Simulation summary

DFT (LDA) predicts that ordered ZnTe$_{0.75}$Se$_{0.25}$ (Amm2) has a hole mass (harmonic mean over directions) of 0.244 m_e.

DFT-r2SCAN predicts that Ca3PbF8 (Pm-3m) has a hole mass (harmonic mean over directions) of 2.273 m_e, a highest zone-centre vibration of the computed cell of 397.1 cm⁻¹ and an energy of mixing from CaF2 and PbF2 in the Fm-3m structure of 19.95 meV/atom.

DFT-PBEsol gives Au$_3$TaTe$_4$ (P$\bar{4}$3m) a hole mass (harmonic mean over directions) of 0.281 m_e, a shear modulus (Hill average) of 16.91 GPa, a Young's modulus (Hill average) of 42.70 GPa, an elastic constant C11 of 54.82 GPa and an elastic constant C12 of 17.55 GPa.

GAM predicts that Y$_2$Se$_3$ (C2/c) (remark: doubtful) has a hole mass (harmonic mean over directions) of 0.484 m_e.

DFT-PBEsol gives ordered Sn$_{0.5}$Ge$_{0.5}$S$_2$ (P2$_1$) (remark: doubtful) a hole mass (harmonic mean over directions) of 1.511 m_e.

optPBE-vdW gives Zn$_6$HfO$_8$ (Fm$\bar{3}$m) a hole mass (harmonic mean over directions) of 0.925 m_e, a shear modulus (Hill average) of 49.08 GPa, a Young's modulus (Hill average) of 131.1 GPa, an elastic constant C11 of 174.9 GPa and an elastic constant C12 of 112.1 GPa.

TASK predicts that ordered CsSr$_{0.5}$Ca$_{0.5}$IBr$_2$ (I4/mmm) (remark: doubtful) has a hole mass (harmonic mean over directions) of 1.603 m_e.

mBJ gives In2B2PAs3 (Cm) a hole mass (harmonic mean over directions) of 0.230 m_e.

DFT-PBEsol predicts that Zn4SSe2Te (Amm2) has a hole mass (harmonic mean over directions) of 0.216 m_e, a shear modulus (Hill average) of 28.21 GPa, a Young's modulus (Hill average) of 73.55 GPa, a Poisson's ratio (Hill average) of 0.304 and a longitudinal speed of sound in a polycrystal of 4.366 km/s.

DFT (LDA) predicts that CaMgS$_2$ (Cmcm) (remark: doubtful) has a hole mass (harmonic mean over directions) of 0.492 m_e.

PBEsol+D3(BJ) predicts that CuAgSi$_2$N$_2$O$_2$ (Pm) has a hole mass (harmonic mean over directions) of 0.671 m_e.

DFT-r2SCAN gives Ca$_3$S$_2$Se (P$\bar{3}$m1) a hole mass (harmonic mean over directions) of 0.535 m_e.